First-principles data

crystal	symmetry	functional	result
CuAu3Al2	C2/m	DFT (r2SCAN)	mean atoms-in-molecules (AIM) charge on Cu 0.15 e; mean atoms-in-molecules (AIM) charge on Au -1.32 e; mean atoms-in-molecules (AIM) charge on Al 1.90 e
Rb3Ag2CoCl9	P-3m1	r2SCAN+U+rVV10	mean atomic volume 25.0 Å3/atom